First-principles data

Task: estimate the r2SCAN result for gallium at the zinc position in monoclinic ZnSnAsSb (Cc) (substituted fraction x = 1/8) (remark: doubtful).
Answer: substitution energy 0.43 eV